With LAK, we obtain for TiSn2HfO8 (C2/m, monoclinic) an electron effective mass m* of 0.72 m₀.
Calculations on Mg4GeSiO8 (P3m1, trigonal) with WC yield an electron effective mass m* of 0.40 m₀.
With DFT-LDA, we obtain for TiSO5 (Pnma, orthorhombic) (remark: doubtful) an electron effective mass m* of 1.03 m₀.
With PW91, we obtain for TiSiC2 (P63mc) an electron effective mass m* of 0.38 m₀.